Calculated properties

Formula	Case	Functional	Remark	Lowest-formation-energy charge state with the Fermi level at the valence band edge of amorphous HfO2 [e]	Defect charge state with the Fermi level at the conduction band edge of amorphous HfO2 [e]
interstitial O atom in the vicinity of the a-HfO2/a-Al2O3 interface	a-Al2O3 side, 1.7 Å from interface 1, nearest neighbors 2 Al and 1 Hf (q = +2), 3 Al (q = -2)	HISS	one site in one model; shallow levels aren't counted; includes a wider rearrangement of the stack; the defect moves or rebonds away from this site; its depth differs with its charge	2	-2
O vacancy with 2 added H atoms near the amorphous HfO2/amorphous SiO2 interface	1.5 Å from interface 1 on the amorphous SiO2 side	TASK	one site in one model; shallow levels aren't counted; the passivant doesn't stay bonded at the defect; includes a wider rearrangement of the stack; its depth differs with its charge	4	0.00